crystal & theory & remark & log10(k′/s⁻¹), with k′ the pseudo-first-order rate constant at 100 Pa co-reactant and 200 °C & log10(k′/s⁻¹), with k′ the pseudo-first-order rate constant at 100 Pa co-reactant and 300 °C & log10(k′/s⁻¹), with k′ the pseudo-first-order rate constant at 100 Pa co-reactant and 400 °C \\
\hline
the gas-phase reaction AlMeCl2 + H2O → AlCl2(OH) + CH4 & transition-state theory on CCSD(T)//PBE0-D3(BJ) & not checked against measurements; the reactants first form a complex; the barrier from the reactants' complex may be much higher & 2.4 & 2.4 & 2.4 \\
the gas-phase reaction SiH2(NEt2)2 + HF → SiH2F(NEt2) + HNEt2 & transition-state theory on PBE0-D3(BJ) & not checked against measurements; the reactants first form a complex; the barrier from the reactants' complex may be much higher & 1.6 & 1.6 & 1.7 \\
the gas-phase reaction RhCl(PF3)2 + H2 → RhH(PF3)2 + HCl & transition-state theory on CCSD(T)//ωB97M-V & not checked against measurements; the saddle lies below the separated products; oxidative addition wasn't searched & -1.0 & 0.7 & 1.9 \\